Computed values

* Mg3Zn2In, (110) film, about 9 Å thick (on the ordered crystal's own axes), with Ca for the outermost Mg: HSE average DOS within approximately ±0.2 eV of the Fermi level 0.360 states/eV per atom
* YRh₂B₂C(100) (space group I4/mmm), 9.4 Å film: HSE average DOS within approximately ±0.2 eV of the Fermi level 0.199 states/eV per atom
* Ni₂Zr₂Ge₃(010) (space group Cmcm), 8.5 Å film: r²SCAN average DOS within approximately ±0.2 eV of the Fermi level 0.648 states/eV per atom
* NiAuSn₆(101̄0) (space group R3̄), 5.5 Å film: r²SCAN+rVV10 (remark: doubtful) average DOS within approximately ±0.2 eV of the Fermi level 0.406 states/eV per atom
* LaCuGa(101̄0) (space group P6̄2m), 18.2 Å film: r²SCAN+SOC average DOS within approximately ±0.2 eV of the Fermi level 0.656 states/eV per atom
* VRu₂Zn (space group Fm3̄m): vdW-DF-cx average DOS within approximately ±0.2 eV of the Fermi level 0.919 states/eV per atom, ⟨vF⟩ 3.229 10⁵ m/s
* Po(111) (space group Pm3̄m), 11.4 Å film: r²SCAN+SOC (remark: doubtful) average DOS within approximately ±0.2 eV of the Fermi level 0.773 states/eV per atom
* Pt₂NiZn(100) (space group I4/mmm), 9.7 Å film: TM average DOS within approximately ±0.2 eV of the Fermi level 0.814 states/eV per atom, spin polarization ratio near the Fermi energy -52.87 %, maximum local spin moment 0.869 Bohr magnetons